Simulation summary

Q: What does DFT (PBEsol) give for SrAu2Ga2 intermetallic [P4/nmm] (at 2 gigapascals)?
A: The mean atomic volume is 20.4 Å^3/atom.

Q: What does r2SCAN meta-GGA give for MnFe3Co2Ni2 intermetallic [Amm2] (at 20 gigapascals)?
A: The theoretical E_g is 0.00 eV.

Q: What does DFT-LDA give for Cu2HgSnTe4 (copper mercury tin telluride) [I-4]?
A: The mean atomic volume is 28.7 Å^3/atom.

Task: estimate the r2SCAN meta-GGA result for TaCo3 intermetallic [Pmmn].
Answer: incompressibility 215 GPa

Task: estimate the HISS result for KHBr2 [R-3m].
Answer: theoretical E_g 6.06 eV

Task: estimate the PBEsol+DMFT result for Fe5CoGa2 intermetallic [Pbam].
Answer: highest long-lived on-site d-electron moment in the paramagnetic (PM) phase 1.917 μB and highest instantaneous on-site magnetic moment of the d electrons 2.388 μB

Q: What does DD-r2SCANH give for CsRbSb2O5 [P1] (on the lattice of CsRbBi2O5)?
A: The theoretical smallest valence-to-conduction band gap at the same k-point is 5.688 eV.

Q: What does DFT (PBEsol) give for TiNb4N5 (titanium niobium nitride) [C2/m] (at 6 gigapascals)?
A: The average DOS within approximately ±0.2 eV of the Fermi level is 0.404 states/eV per atom.